First-principles data

With HSE06, we obtain for Na2Li3InO4 [C2] (remark: doubtful) a hole effective mass (harmonic mean over directions) of 1.434 m₀.
Calculations on NaAgC2 [P4/mmm] with PBEsol yield a hole effective mass (harmonic mean over directions) of 0.877 m₀, a Voigt–Reuss–Hill shear modulus of 20.73 GPa, a VRH-averaged elastic modulus E of 53.42 GPa, a c11 of 40.21 GPa and a c12 of 13.91 GPa.
Calculations on Ca3MgSe4 [Pm-3m] with r2SCAN yield a hole effective mass (harmonic mean over directions) of 0.394 m₀, a largest normal-mode wavenumber at the simulation cell's Brillouin-zone center of 219.6 cm⁻¹ and a ΔH_mix relative to MgSe (Fm-3m) and CaSe (Fm-3m) of 47.79 meV atom⁻¹.
Calculations on Po3Se2S4 [P1] with LDA (remark: doubtful: it relaxed to a cell whose proportions differ from the given one's by over 8%) yield a hole effective mass (harmonic mean over directions) of 0.123 m₀, a Voigt–Reuss–Hill shear modulus of 24.10 GPa, a VRH-averaged elastic modulus E of 60.78 GPa, a largest normal-mode wavenumber at the simulation cell's Brillouin-zone center of 370.4 cm⁻¹, a Poisson's ratio (Voigt–Reuss–Hill average) of 0.261 and a longitudinal sound speed in the polycrystalline material of 3.339 km/s.
Calculations on CaHgBr2 [R-3m] with LDA (remark: doubtful) yield a hole effective mass (harmonic mean over directions) of 1.878 m₀.
Calculations on Ti2SnS6 [P-3m1] with mBEEF yield a hole effective mass (harmonic mean over directions) of 0.946 m₀.
Calculations on Na2HgCl4 [Cmmm] with LDA (remark: doubtful) yield a hole effective mass (harmonic mean over directions) of 1.675 m₀.
Calculations on BaSn2Te3 [P-3m1] with r2SCAN yield a hole effective mass (harmonic mean over directions) of 0.201 m₀.